Computed values

We ran HSE on HfZr2 (#191) (-1.5% biaxial (0001) strain at constant perpendicular cell length) and found that its D(E) averaged from about 0.2 eV below to about 0.2 eV above E_F is 0.511 states/eV per atom, its avg. Fermi velocity v_F is 4.090 10⁵ m/s, its strain energy per atom is 8.457 meV per atom and its direction-averaged in-plane stress σ_ip (positive for tension) is -4.116 GPa.
We ran optB88-vdW on HfW2C2 (#166) and found that its D(E) averaged from about 0.2 eV below to about 0.2 eV above E_F is 0.440 states/eV per atom.
We ran r2SCAN+rVV10 on TiMoPtAl5 (#25) and found that its D(E) averaged from about 0.2 eV below to about 0.2 eV above E_F is 0.518 states/eV per atom.
When 1T-niobium ditelluride (#164) (P = 2 GPa) is calculated with HSE06+D3(BJ), the D(E) averaged from about 0.2 eV below to about 0.2 eV above E_F is 0.477 states/eV per atom and the avg. Fermi velocity v_F is 6.092 10⁵ m/s.
When MoRu (#59) is calculated with HSE, the D(E) averaged from about 0.2 eV below to about 0.2 eV above E_F is 0.628 states/eV per atom and the avg. Fermi velocity v_F is 5.772 10⁵ m/s.
We ran GGA-PBEsol on AgCu2I4 (#111) and found that its D(E) averaged from about 0.2 eV below to about 0.2 eV above E_F is 0.704 states/eV per atom, its Voigt–Reuss–Hill shear modulus is 8.40 GPa, its Young's modulus E in the Hill approximation is 22.62 GPa, its second-order elastic constant C11 is 34.10 GPa, its second-order elastic constant C12 is 23.72 GPa and its second-order elastic constant C13 is 20.17 GPa.
When InPd2Cu (#225) is calculated with WC, the D(E) averaged from about 0.2 eV below to about 0.2 eV above E_F is 0.413 states/eV per atom and the avg. Fermi velocity v_F is 7.926 10⁵ m/s.
We ran GGA-PBEsol on ordered Hf0.5Ti0.5Al (#123) ([001]–[110] shear strain: +1.5%) and found that its D(E) averaged from about 0.2 eV below to about 0.2 eV above E_F is 0.822 states/eV per atom, its avg. Fermi velocity v_F is 4.067 10⁵ m/s, its strain energy per atom is 1.344 meV per atom and its shear stress component is 1.683 GPa.